Crystal; Space group; Case; Functional; Remark; Result
Mo3Se3Te; R-3; random alloy; DFT (r2SCAN); -; formation energy -0.52 eV/atom
AlCdSbS; R3m; Ni_{Al} defect; r²SCAN+rVV10 with HSE06 band edges; -; "transition level above valence band (0/-1) 0.57 eV; transition level below conduction band (0/-1) 0.48 eV"
Ni₂Sr₃O₆(101̄1); R3̄c; half a plane of Ni termination above O, from the bulk band edges; r²SCAN+U; -; electron affinity 3.32 eV
CaGe₄O₉; C2; Ca_{Ge} defect, 4c (0.22, 0.29, 0.32); r²SCAN with HSE06 band edges; further charges may be stable; "transition level above valence band (+2/+1) 1.13 eV; transition level below conduction band (+2/+1) 4.04 eV; transition level above valence band (+1/-1) 1.74 eV; transition level below conduction band (+1/-1) 3.43 eV; transition level above valence band (-1/-2) 2.08 eV; transition level below conduction band (-1/-2) 3.08 eV"
B₂AsP(101); I4̄2d; half a plane of B termination above As, from the bulk band edges; DFT (r2SCAN); -; electron affinity 3.79 eV
barium metaniobate(010); Pbam; half a plane of Ba termination above O, from the bulk band edges; DFT (r2SCAN); -; electron affinity 2.74 eV
stannous selenide; Pnma; -; r²SCAN+rVV10; -; "exfoliation energy 32.3 meV/Å²; exfoliation energy 152 meV/atom; layer ionisation energy 4.66 eV"
AuAgBa₄O₆; Cmcm; Vac_{Au} defect, growth conditions most conducive to defect formation; r²SCAN with HSE06 band edges; -; formation energy with Fermi level in mid gap 1.91 eV
gallium mononitride; -; Hᵢ-Vac_{N} associate; hybrid DFT (HSE06); -; "metastable transition level above valence band (+1/0) 2.05 eV; metastable transition level below conduction band (+1/0) 1.14 eV"
LaTiₓSc₁₋ₓO₃ (x = 0.75); Pnma; random mixed crystal; r²SCAN+U; -; mean sizes of spin moments in atomic spheres (Ti) 0.65 μB
La6P2Se3S; C2/m; (001) surface, ending in half a plane of S over La; r²SCAN+rVV10; -; tensile surface stress averaged over directions 0.4 N/m
MgNa₂Si₅O₁₂ clinopyroxene; -; Ca_{Na} defect, 2f position, fractional coordinates 0.5, 0.46, 0.25, optimal growth conditions for forming this defect; r²SCAN with HSE06 band edges; further charges may be stable; formation energy with Fermi level in mid gap -0.11 eV
ordered Ba₀.₇₅Sr₀.₂₅MoO₄(011̄); P1; 2 Ba termination above 2 O, from the bulk band edges; hybrid DFT (HSE06); -; electron affinity 0.97 eV
stannite InZn₂CuSe₄; -; Vac_{Cu} defect; hybrid DFT (HSE06); -; "transition level above valence band (0/-1) 0.06 eV; transition level below conduction band (0/-1) 1.37 eV"
HfY₂O₅(100); Cmcm; HfY2O5 termination above HfY2O5, from the bulk band edges; DFT (r2SCAN); -; ionization energy 5.61 eV
Ir₃La₃O₁₁; Pn3̄; molybdenum dissolved at low concentration; DFT (r2SCAN); it replaces Ir; "heat of solution at saturation 1.20 eV; change of volume 1.3 Å³ per solute atom"
Zn7P10; Fdd2; Si on P's site, site 16b at 0.05 0.37 0.6; r²SCAN with HSE06 band edges; -; "unpaired electrons (charge +1) 0.00; unpaired electrons (charge 0) 1; unpaired electrons (charge -1) 0.00"
SnBa₂Te₂Se₂(101̄); P2₁/m; Ba termination above Te, from the bulk band edges; hybrid DFT (HSE06); -; electron affinity 3.02 eV
GaP; F-43m; N migration by the vacancy mechanism, zinc-blende, on P's site, paired with a vacancy of P, charge -1; hybrid DFT (HSE06); -; "migration barrier (in all three dimensions) 2.38 eV; top of the highest hop in which the guest moves 2.33 eV"
bixbyite diindium trioxide; Ia3̄; Zn_{In}-Mg_{In} associate; PBE0; "the host may rearrange around Mg_In–Zn_In(+1); the host may rearrange around Zn_In(+1)"; binding energy (positive if they attract) (Mg_In(0) + Zn_In(+1) → Mg_In–Zn_In(+1)) 1.51 eV
ZnPd₅Se(101); P4/mmm; half a plane of Pd termination above Pd and Pd; DFT (r2SCAN); -; tensile surface stress averaged over directions 0.8 N/m
CrCo₃O₈; C2/m; -; r²SCAN+U+rVV10; -; net magnetic moment 0.25 μB/atom
BaTe₄O₉; C2/c; Vac_{O} defect, 8f site at (0.01, 0.5, 0.06), most favorable growth conditions for the defect; r²SCAN with HSE06 band edges; further charges may be stable; "formation energy with Fermi level at valence band top (charge +2) -2.40 eV; formation energy with Fermi level at valence band top (charge +1) -0.32 eV; formation energy with Fermi level at valence band top (charge 0) 1.44 eV"
antiperovskite SnCa₃O(210); Pm3̄m; CaSn termination above Ca₂O, from the bulk band edges; hybrid DFT (HSE06); -; ionization energy 3.21 eV
GaCdON; Pca2₁; C_{N} defect; r²SCAN with HSE06 band edges; further charges may be stable; emission width at 300 K (hole capture at charge -1) 0.37 eV
ordered Ga₀.₈Al₀.₂Sb; R3m; Sbᵢ defect; hybrid DFT (HSE06); further charges may be stable; "transition level above valence band (+1/-1) 0.56 eV; transition level below conduction band (+1/-1) 0.40 eV"
ordered MgGe₀.₅Si₀.₅N₂; Pmn2₁; Sb_{Ge} defect; r²SCAN with HSE06 band edges; -; "zero phonon line (hole capture at charge 0) 2.89 eV; relaxation energy (hole capture at charge 0) 1.23 eV; mean phonon energy (hole capture at charge 0) 67 meV; lower bound on the Huang Rhys factor (hole capture at charge 0) 18.4; classical barrier to nonradiative capture (hole capture at charge 0) 0.56 eV; emission peak if radiative (hole capture at charge 0) 1.66 eV"
Pb2ZrTiO6; R3m; Cu on Ti's site; DD-RSH-CAM; -; "transition level above valence band (+1/-2) 0.62 eV; transition level below conduction band (+1/-2) 3.74 eV; transition level above valence band (-2/-3) 3.92 eV; transition level below conduction band (-2/-3) 0.44 eV"
monoclinic gallium sesquioxide; -; Oᵢ defect, growth conditions most conducive to defect formation; r²SCAN with HSE06 band edges; further charges may be stable; formation energy with Fermi level in mid gap 3.51 eV
tin(II) tetraborate; Pmn2₁; Be_{B} defect, Wyckoff position 4b at (0.25, 0.82, 0.91); r²SCAN with HSE06 band edges; further charges may be stable; "zero phonon line (electron capture at charge 0) 3.78 eV; relaxation energy (electron capture at charge 0) 1.15 eV; mean phonon energy (electron capture at charge 0) 86 meV; lower bound on the Huang Rhys factor (electron capture at charge 0) 13.4; classical barrier to nonradiative capture (electron capture at charge 0) 1.51 eV; emission peak if radiative (electron capture at charge 0) 2.63 eV"
GeIrSe; P2₁; F_{Se} defect, at (0.34, 0.26, 0.94) on Wyckoff site 2a, growth optimized to form this defect; r²SCAN with HSE06 band edges; -; formation energy with Fermi level in mid gap 1.60 eV
Mg₅B₃O₉F; Pnma; F_{O} defect, Wyckoff position 8d at (0.01, 0.14, 0.81); r²SCAN with HSE06 band edges; -; "zero phonon line (hole capture at charge -1) 4.65 eV; relaxation energy (hole capture at charge -1) 1.98 eV; mean phonon energy (hole capture at charge -1) 114 meV; lower bound on the Huang Rhys factor (hole capture at charge -1) 17.4; classical barrier to nonradiative capture (hole capture at charge -1) 0.90 eV; emission peak if radiative (hole capture at charge -1) 2.67 eV"